Calculated properties

| Formula | Symmetry | Method | Remark | Conduction-band effective mass [m_e] |
|---|---|---|---|---|
| Ag2CdZn3Al2S8 | P1 | DFT (PBEsol) | - | 0.19 |
| K2LiSb | F-43m | DFT (PBEsol) | - | 0.14 |
| MgHgSiGeAs4 | I-4 | r2SCAN+D3(BJ) | - | 0.07 |
| CsRbCl2 | P4/mmm | DFT (PBEsol) | - | 0.35 |
| TlPO4 | I-4 | WC | - | 1.18 |
| Rb2SeCl4Br2 | I4/mmm | DFT (r2SCAN) | - | 0.51 |
| Mo4TeSSe6 | Cm | r2SCAN+D3(BJ) | - | 0.75 |
| LiBiTe2 | R-3m | mBJ | - | 0.20 |
| Ca2MgTe3 | Cmcm | optB88-vdW | doubtful | 0.29 |
| SrY2Se4 | Fd-3m | DFT (r2SCAN) | - | 0.52 |
| Rb2K3AuO2Te | Pmm2 | DFT (PBEsol) | doubtful | 0.90 |
| Na2In2Se3Te | C2 | AK13 | - | 0.86 |
| Sr2ZnAsSb | P2_1/m | DFT (r2SCAN) | - | 0.52 |
| KBiF6 | P312 | DFT (r2SCAN) | doubtful: it relaxed to a cell whose proportions differ from the given one's by over 8% | 1.62 |
| CsCd2BO3BrCl | R3 | DFT (PBEsol) | - | 0.49 |
| KLuO2 | P6_3/mmc | AM05 | - | 0.40 |